Within r2SCAN, Y on Hf's site near the interface of monoclinic HfO2(001) on amorphous SiO2 (0.9 Å into the monoclinic HfO2 layer from interface 2, 7-fold coordinated by O) (remark: one site in one model; the same calculation in HSE06 missed its lab check) is found to have an E_t − E_V (+1/-1, m-HfO2) of 0.68 eV.